Task: estimate the HISS result for a Si dangling bond (backed by two Si and one Ge) near the interface of SiO2 on Si0.5Ge0.5(001) strained to Si (0.8 Å into the Si0.5Ge0.5 from interface 2) (remark: one site in one model; the same calculation in HSE06 failed its lab check on Si and SiC).
Answer: ε(0/-1) − E$_{VBM}$, Si$_{0.5}$Ge$_{0.5}$ 0.72 eV

Task: estimate the HSE06 result for V_Si near the interface of a pseudomorphic Si$_{0.5}$Ge$_{0.5}$ epilayer on Si(001) (in the Si$_{0.5}$Ge$_{0.5}$, 2.1 Å away from interface 1, site bonded to 2 germanium and 2 silicon atoms) (remark: one site in one model; this method missed its lab check).
Answer: ε(-1/-2) − E$_{VBM}$, Si$_{0.5}$Ge$_{0.5}$ 0.42 eV, E$_c$ − E(-1/-2), Si$_{0.5}$Ge$_{0.5}$ 0.32 eV, thermodynamic transition level ε(-1/-2) relative to the Si valence band maximum 0.93 eV and thermodynamic transition level (-1/-2), energy below the conduction band minimum of Si 0.20 eV